We ran rev-vdW-DF2 on HNMe2 adsorbed on bare cubic TaN(100), distorted (adsorbed as the whole molecule, 0.65 per square nanometre) (remark: the same calculation in r2SCAN+rVV10 missed its lab check; the thin slab distorts; the surface is metastable, as it has a lower form) and found that its E_ads (negative for stable adsorption) is -1.45 eV. We ran r2SCAN+rVV10//rev-vdW-DF2 on HCN adsorbed on Rh(111) precovered with 2.0 CN per nm² (1.01 nm² cell) (remark: the same calculation in rev-vdW-DF2 missed its lab check on clean surfaces; the slab's lower magnetic state isn't used) and found that its adsorption energy (negative values indicate binding) is -1.70 eV and its change in adsorbate binding energy from the clean surface (positive = weakened, negative = strengthened) is 0.09 eV. When Al(NMe2)3 adsorbed on bare CoSi2(111), ending in a Si-Co-Si trilayer (adsorbed as the whole molecule, 0.91 per square nanometre) is calculated with r2SCAN+rVV10 (remark: not checked against measurements; counts from the monomer, though the vapour can be largely dimers), the E_ads (negative for stable adsorption) is -3.48 eV. When Hf(N(CH3)2)4* on Hf/N-terminated HfN(100) is calculated with r2SCAN+rVV10//rev-vdW-DF2 (remark: the same calculation in rev-vdW-DF2 missed its lab check; the program warned about an electronic state), the adsorption energy (negative values indicate binding) is -3.81 eV and the formation energy relative to Hf(s), CH4(g), NH3(g) and H2(g) is 2.80 eV. When acetone adsorbed on dried amorphous SiO2, with strained, exposed Si and 1.4 free OH per nm² (coverage 0.69 per nm², intact) is calculated with r2SCAN+rVV10 (remark: this method missed its lab check; one small patch, and a learned potential made the glass; the surface is metastable, as it has a lower form; at best metastable, as a reacted form is lower in r2SCAN+rVV10), the E_ads (negative for stable adsorption) is -1.43 eV. When CF3COOH adsorbed on TiN(111), with a full layer of O in the places of the next N (coverage 1.08 per nm², intact) is calculated with r2SCAN+rVV10 (remark: not checked against measurements; an idealized termination; at best metastable, as a reacted form is lower in r2SCAN+rVV10), the E_ads (negative for stable adsorption) is -0.45 eV. When atomic Cl adsorbed on Mo(110), with half a layer of O in threefold hollows (2×1) (surface coverage 0.89 /nm²) is calculated with r2SCAN+rVV10 in VASP (remark: not checked against measurements), the E_ads (negative for stable adsorption) is -3.95 eV and the E_ads (vs. ½ Cl2) is -2.66 eV. We ran r2SCAN+rVV10 on hexafluorobutadiene adsorbed on Ir(111), with a quarter layer of O in fcc hollows (2×2) (adsorbed as the whole molecule, 0.98 per square nanometre) (remark: not checked against measurements; at best metastable, as a reacted form is lower in r2SCAN+rVV10; a bond of the surface opens) and found that its E_ads (negative for stable adsorption) is -3.00 eV. We ran HSE06-D3//r2SCAN+rVV10 on AlMe2Cl adsorbed on the bare InP(110) surface (adsorbed as the whole molecule, 0.68 per square nanometre) (remark: the same calculation in r2SCAN+rVV10 missed its lab check; counts from the monomer, though the vapour can be largely dimers) and found that its E_ads (negative for stable adsorption) is -2.05 eV. When fluorinated α-Al2O3(1-102) (8.2 nm⁻² terminal F, 8.2 nm⁻² bridging F) with adsorbed SiCl4 (adsorbed as the whole molecule, 0.82 per square nanometre) is calculated with RPBE-D3//r2SCAN+rVV10 (remark: not checked against measurements; the surface is metastable, as it has a lower form; at best metastable, as a reacted form is lower in r2SCAN+rVV10), the E_ads (negative for stable adsorption) is -1.00 eV. When atomic S adsorbed on hydroxylated monoclinic HfO2(-111), with 2.3 terminal OH and 2.3 bridging OH per nm² (surface coverage 0.76 /nm²) is calculated with rev-vdW-DF2//r2SCAN+rVV10 (remark: not checked against measurements; a bond of the surface opens), the E_ads (negative for stable adsorption) is -2.26 eV. When N2H4 on clean Cu2O(111) (adsorbed as the whole molecule, 0.81 per square nanometre) is calculated with r2SCAN+rVV10, the E_ads (negative for stable adsorption) is -1.78 eV. We ran optB88-vdW//rev-vdW-DF2 on SiH3Cl bound to the Si-terminated (210) face of TiSi (unit cell with b < c < a) (remark: the same calculation in rev-vdW-DF2 missed its lab check) and found that its adsorption energy (negative values indicate binding) is -1.34 eV and its formation energy w.r.t. SiH4(g) + HCl(g) + H2(g) is -2.13 eV. We ran RPBE on atomic nitrogen on the bare RuAl(110) surface (surface coverage 1.00 /nm²) (remark: the same calculation in r2SCAN+rVV10 missed its lab check) and found that its E_ads (negative for stable adsorption) is -5.60 eV and its E_ads (vs. ½ N2) is -0.54 eV. We ran RPBE//rev-vdW-DF2 on Ni(dmap)2 adsorbed on Ni-terminated δ-Ni2Si(100) (axes b < a < c) (dmap: 1-dimethylamino-2-propoxide) (remark: the same calculation in rev-vdW-DF2 missed its lab check) and found that its adsorption energy (negative values indicate binding) is -0.37 eV and its ΔE_form, energy zero set by solid Ni and CH4, H2O, NH3 and H2 gases is 12.21 eV. When Pt(MeCp)Me3 adsorbed on Ru(0001), with a full layer of H in fcc hollows (adsorbed as the whole molecule, 0.99 per square nanometre) is calculated with rev-vdW-DF2 (remark: not checked against measurements), the E_ads (negative for stable adsorption) is -0.60 eV. We ran optB88-vdW//rev-vdW-DF2 on Si2H6 adsorbed on Co/Si-terminated CoSi(100) (remark: the same calculation in rev-vdW-DF2 missed its lab check; some starts fell apart, so it may be short-lived) and found that its adsorption energy (negative values indicate binding) is -2.06 eV and its E_form using SiH4 gas and H2 gas as references is -1.92 eV. When OH on the clean rutile SnO2(110) surface (adsorbed as the whole molecule, 0.78 per square nanometre) is calculated with RPBE-D3//r2SCAN+rVV10 (remark: not checked against measurements; depends on the slab's thickness), the E_ads (negative for stable adsorption) is -1.52 eV. When SiCl4 on β-Si3N4(0001) with surface coverages of 6.0 OH/nm² and 6.0 NH/nm² (adsorbed as the whole molecule, 0.67 per square nanometre) is calculated with r2SCAN+rVV10 (remark: not checked against measurements; the surface is metastable, as it has a lower form), the E_ads (negative for stable adsorption) is -0.41 eV. We ran RPBE on atomic N adsorbed on bare Al(111) (coverage 0.91 per nm²) (remark: the same calculation in r2SCAN+rVV10 missed its lab check) and found that its E_ads (negative for stable adsorption) is -6.08 eV and its E_ads (vs. ½ N2) is -1.01 eV. We ran r2SCAN+rVV10 on acetic acid adsorbed on amorphous InGaZnO4 with 6.9 OH per nm² (adsorbed as the whole molecule, 0.86 per square nanometre) (remark: not checked against measurements; one small patch, and a learned potential made the glass; the surface is metastable, as it has a lower form) and found that its E_ads (negative for stable adsorption) is -1.39 eV. We ran ωB97M-V//r2SCAN+rVV10 on SiH4 adsorbed on Br-terminated Si(100)-(2×1) with one Br per dimer atom (adsorbed as the whole molecule, 0.85 per square nanometre) (remark: not checked against measurements) and found that its E_ads (negative for stable adsorption) is -0.18 eV. We ran rev-vdW-DF2 on Zr(OEt)4 adsorbed on bare Cu(111) (adsorbed as the whole molecule, 0.67 per square nanometre) (remark: the same calculation in r2SCAN+rVV10 missed its lab check; counts from the monomer, though the vapour can be largely dimers) and found that its E_ads (negative for stable adsorption) is -1.31 eV. When MeOH adsorbed on a free monolayer of MoS2 (coverage 0.72 per nm², intact) is calculated with RPA@PBEsol//r2SCAN+rVV10 (remark: not checked against measurements), the E_ads (negative for stable adsorption) is -0.16 eV. We ran r2SCAN+rVV10 on Ta(NtBu)(NEt2)3 adsorbed on hydroxylated anatase TiO2(001), with 4.7 terminal OH per nm² (adsorbed as the whole molecule, 0.39 per square nanometre) (remark: not checked against measurements; the real surface's reconstruction is left out; at best metastable, as a reacted form is lower in r2SCAN+rVV10) and found that its E_ads (negative for stable adsorption) is -1.41 eV. We ran r2SCAN+rVV10 on CF2 on 1 ML OH-capped 4H-SiC(0001) (one OH atop each top Si) (adsorbed as the whole molecule, 1.02 per square nanometre) (remark: not checked against measurements; an idealized termination; at best metastable, as a reacted form is lower in r2SCAN+rVV10) and found that its E_ads (negative for stable adsorption) is -0.36 eV. When CO on clean In0.5Ga0.5As(110) (adsorbed as the whole molecule, 0.69 per square nanometre) is calculated with ωB97M-V//r2SCAN+rVV10 (remark: the same calculation in r2SCAN+rVV10 missed its lab check; the alloy is an ordered stand-in), the E_ads (negative for stable adsorption) is -0.29 eV. When acetylacetone (enol) adsorbed on hydroxylated monoclinic ZrO2(-111), with 4.5 bridging OH per nm² (coverage 0.75 per nm², intact) is calculated with HSE06-D3//r2SCAN+rVV10 (remark: not checked against measurements; at best metastable, as a reacted form is lower in r2SCAN+rVV10; a bond of the surface opens), the E_ads (negative for stable adsorption) is -1.45 eV. When ZnEt2 adsorbed on bare wurtzite ZnO(10-10) (adsorbed as the whole molecule, 0.54 per square nanometre) is calculated with RPBE-D3//r2SCAN+rVV10 (remark: not checked against measurements; at best metastable, as a reacted form is lower in r2SCAN+rVV10), the E_ads (negative for stable adsorption) is -1.50 eV. We ran r2SCAN+rVV10 on AlMe2(OiPr) adsorbed on bare Ni(111) (adsorbed as the whole molecule, 1.20 per square nanometre) (remark: this method missed its lab check; counts from the monomer, though the vapour can be largely dimers; at best metastable, as a reacted form is lower in r2SCAN+rVV10) and found that its E_ads (negative for stable adsorption) is -1.84 eV. When SiI3OH adsorbed on the Si-terminated (10-11) surface of hexagonal MoSi2 is calculated with RPBE//rev-vdW-DF2 (remark: the same calculation in rev-vdW-DF2 missed its lab check), the adsorption energy (negative values indicate binding) is 0.18 eV and the formation energy ΔEf with respect to gaseous H2O, SiH4, HI and H2 is -2.24 eV. When AlH(CH3)2(ads) on (Al,Ni)-terminated NiAl(110) with Cl preadsorbed at 7.5 nm⁻² (in-plane cell area 0.94 nm²) is calculated with r2SCAN+rVV10//rev-vdW-DF2 (remark: the same calculation in rev-vdW-DF2 missed its lab check on clean surfaces; the layer rearranges into a higher form than its reference, and a lower one may exist), the adsorption energy (negative values indicate binding) is -1.99 eV and the change in adsorbate binding energy from the clean surface (positive = weakened, negative = strengthened) is 0.10 eV.